We ran r2SCAN+rVV10 on a free-standing HfO2 slab (parent phase: polar orthorhombic Pca21, orientation: (110), cation layers: 8) (c as the polar axis, lateral cell dimensions optimized, areas of the unrelaxed slab, no adsorbates) (remark: not checked against measurements) and found that its effective coordination number (ECoN) of cation layer 1, counted from the surface (average of the two surfaces) is 5.3, its effective coordination number (ECoN) of cation layer 2, counted from the surface (average of the two surfaces) is 6.6, its effective coordination number (ECoN) of cation layer 3, counted from the surface (average of the two surfaces) is 6.8 and its effective coordination number (ECoN) of cation layer 4, counted from the surface (average of the two surfaces) is 6.8. We ran ωB97M-V//ωB97X-D3(BJ) on the protonolysis reaction SiH(CH3)3(g) + HI(g) → SiI(CH3)3(g) + H2(g) (remark: this method missed its lab check on activation energies) and found that its ΔH‡(298 K) relative to separated reactants on the singlet surface is 118.7 kJ mol⁻¹. When an O atom (bonded to 2 In and 1 Zn; 3.90 Å from the defect) at interstitial H (charge -1; as H on metal; nearest metals Ga at 1.7 Å, Ga at 1.8 Å, In at 2.7 Å, Zn at 3.0 Å and Ga at 3.3 Å) in amorphous In-Ga-Zn-O (In:Ga:Zn = 2:1:2) is calculated with r2SCAN (remark: such values missed their lab check; a learned potential made the glass; usually not the lowest form at this charge), the ¹⁷O quadrupole coupling constant (C_Q) is -4.70 MHz and the η (EFG) is 0.79. When the point defect Si_{N} in NbN [P-6m2] is calculated with RPBE on r2SCAN geometries (remark: not checked against measurements), the heat of solution of silicon (references: bulk Si, N2) is 4.85 eV. We ran r2SCAN+rVV10 on a free-standing (10-10) film of 8 cation layers cut from α (corundum, R-3c) Al2O3 (indexed on a 4.8 × 4.8 × 13.0 Å cell, bare) (remark: not checked against measurements) and found that its effective coordination number (ECoN) of cation layer 1, counted from the surface (average of the two surfaces) is 3.8, its effective coordination number (ECoN) of cation layer 2, counted from the surface (average of the two surfaces) is 4.9, its effective coordination number (ECoN) of cation layer 3, counted from the surface (average of the two surfaces) is 5.5 and its effective coordination number (ECoN) of cation layer 4, counted from the surface (average of the two surfaces) is 5.7. We ran PBEsol + Boltzmann transport on D022 VNi3 [I4/mmm] (remark: the same calculation in r2SCAN missed its lab check) and found that its a-axis electron mean free path at 295 K, ρλ/ρph is 8.48 nm, its phonon-limited electron mean free path at 295 K along the c axis, calculated as ρλ divided by the phonon-limited resistivity is 8.49 nm, its current-weighted electron mean free path along the a axis at 295 K is 9.41 nm and its electron mean free path along [001], weighted by contribution to the current, at 295 K is 9.47 nm. We ran one-shot HSE06 on r2SCAN+rVV10 orbitals and geometries on a freestanding (111)-oriented cubic Fm-3m ZrO2 thin film with a thickness of 5 cation layers (at -1.5% biaxial strain, bare, held to its symmetry) (remark: not checked against measurements) and found that its relative energy of the identically strained bulk counterpart (unstrained monoclinic P21/c bulk taken as zero) is 184.9 meV per cation. We ran RPBE ΔSCF on r2SCAN+rVV10 geometries on an N atom (bonded to 2 N, and to Ir of the surface) of intact adsorbed benzotriazole on Ir(111) slab with a p(2×2) array of O adatoms in threefold fcc positions (¼ monolayer) (adsorption density 0.98 nm⁻²) (remark: not checked against measurements) and found that its core-level N 1s binding-energy shift (relative to N bonded to 2 N in gaseous benzotriazole, after adding the adsorbate-free surface's work function) is 0.15 eV.